DFT results

r²SCAN gives tetragonal P42/nmc Hf<sub>0.5</sub>Zr<sub>0.5</sub>O<sub>2</sub> with La substituting 6.25% of the cation sites and charge-compensating vacancies on 1.56% of the O sites (coherent with the (111) plane of the polar phase at -2% biaxial strain, in its own most stable orientation, one SQS supercell (Hf<sub>15</sub>Zr<sub>15</sub>La<sub>2</sub>O<sub>63</sub>)) (remark: the same calculation in r2SCAN+rVV10 missed its lab check; the tetragonal cell is distorted, and is tetragonal only on average) a direction-averaged clamped-strain static permittivity of 30.0, a zero-frequency out-of-plane permittivity, strain-clamped, with the fourfold axis roughly 55° from the film normal of 30.3, a lowest eigenvalue of the clamped static dielectric tensor of 19.1, an intermediate principal low-frequency dielectric constant at constant strain, ionic plus electronic of 31.7 and a highest principal static relative permittivity at constant strain of 39.2. rev-vdW-DF2 predicts that an overlayer of SiCl on Si-terminated Mo<sub>3</sub>Si(110) (periodic surface cell of 1.35 square nanometres) has a φ (coverage 5.9 nm⁻²) of 5.45 eV, a layer-averaged Bader charge of the adsorbates at a surface density of 5.9 nm⁻² of -0.10 e, a φ (coverage 7.4 nm⁻²) of 5.46 eV, a layer-averaged Bader charge of the adsorbates at a surface density of 7.4 nm⁻² of -0.08 e, a φ (coverage 8.9 nm⁻²) of 5.52 eV and a layer-averaged Bader charge of the adsorbates at a surface density of 8.9 nm⁻² of -0.07 e.